Computed values

Compound; Case; Theory; Remark; Lower limit of log₁₀[r_uptake(H-terminated Ge)/r_uptake(SiO2)] at 400 °C; Lower limit of log₁₀[r_uptake(H-terminated Ge)/r_uptake(SiO2)] at 500 °C; Lower limit of log₁₀[r_uptake(H-terminated Ge)/r_uptake(SiO2)] at 600 °C; Upper-bound log10 relative uptake rate on H-passivated Ge with respect to SiO2 at 400 °C; Upper-bound log10 relative uptake rate on H-passivated Ge with respect to SiO2 at 500 °C; Upper-bound log10 relative uptake rate on H-passivated Ge with respect to SiO2 at 600 °C
(100)-oriented Ge substrate (2×1, every dimer atom bonded to one H) relative to an amorphous SiO2 substrate (4.1 OH/nm²); initial uptake of SiHCl3 with no inhibitor, precursor at 10 Pa; transition-state theory on rev-vdW-DF2//r2SCAN+rVV10 (no better than guessing on published processes); "this method missed its lab check on sticking probabilities; first steps on ideal surfaces, not a film's selectivity; one patch of a glass that a learned potential made; the limits are for a further step that takes 1 s or no time; the slab has a lower form; this approach missed its lab check on selectivity; uptake on SiO2 may be too low"; -5.6; -4.6; -3.8; -3.4; -2.7; -2.1